Simulation summary

* PbBiFeS4 [P1]: a learned potential, on a structure that the potential relaxed and DFT didn't MLIP-relaxed volume (no DFT relaxation) 23.44 Å³/atom, MLFF formation energy E_form of the MLFF-optimised structure without DFT re-optimisation -0.353 eV atom⁻¹, MLP-predicted formation energy with respect to competing phases for a structure relaxed by the MLP only, without DFT 124 meV per atom
* Er4Au [P-42_1c, No. 114]: a learned potential, on a structure that the potential relaxed and DFT didn't MLIP-relaxed volume (no DFT relaxation) 27.60 Å³/atom, MLFF formation energy E_form of the MLFF-optimised structure without DFT re-optimisation -0.248 eV atom⁻¹, MLP-predicted formation energy with respect to competing phases for a structure relaxed by the MLP only, without DFT 126 meV per atom
* Mg3Si7B48S17 [P1, No. 1]: a learned potential, on a structure that the potential relaxed and DFT didn't MLIP-relaxed volume (no DFT relaxation) 12.00 Å³/atom, MLFF formation energy E_form of the MLFF-optimised structure without DFT re-optimisation -0.367 eV atom⁻¹, MLP-predicted formation energy with respect to competing phases for a structure relaxed by the MLP only, without DFT 85 meV per atom
* Gd3BO6 [Cmc2_1, No. 36]: a learned potential, on a structure that the potential relaxed and DFT didn't MLIP-relaxed volume (no DFT relaxation) 12.55 Å³/atom, MLFF formation energy E_form of the MLFF-optimised structure without DFT re-optimisation -3.544 eV atom⁻¹, MLP-predicted formation energy with respect to competing phases for a structure relaxed by the MLP only, without DFT 76 meV per atom
* CaBiO2Cl [I4mm, No. 107]: a learned potential, on a structure that the potential relaxed and DFT didn't MLIP-relaxed volume (no DFT relaxation) 18.07 Å³/atom, MLFF formation energy E_form of the MLFF-optimised structure without DFT re-optimisation -2.175 eV atom⁻¹, MLP-predicted formation energy with respect to competing phases for a structure relaxed by the MLP only, without DFT 33 meV per atom
* KV2O2F5 [I4/mmm, No. 139]: a learned potential, on a structure that the potential relaxed and DFT didn't MLIP-relaxed volume (no DFT relaxation) 12.45 Å³/atom, MLFF formation energy E_form of the MLFF-optimised structure without DFT re-optimisation -2.934 eV atom⁻¹, MLP-predicted formation energy with respect to competing phases for a structure relaxed by the MLP only, without DFT 19 meV per atom
* Tm2Ti2O5Te2 [I4/mmm, No. 139]: a learned potential, on a structure that the potential relaxed and DFT didn't MLIP-relaxed volume (no DFT relaxation) 17.46 Å³/atom, MLFF formation energy E_form of the MLFF-optimised structure without DFT re-optimisation -2.872 eV atom⁻¹, MLP-predicted formation energy with respect to competing phases for a structure relaxed by the MLP only, without DFT 80 meV per atom
* MgCoSi [P-62m]: a learned potential, on a structure that the potential relaxed and DFT didn't MLIP-relaxed volume (no DFT relaxation) 13.81 Å³/atom, MLFF formation energy E_form of the MLFF-optimised structure without DFT re-optimisation -0.231 eV atom⁻¹, MLP-predicted formation energy with respect to competing phases for a structure relaxed by the MLP only, without DFT 141 meV per atom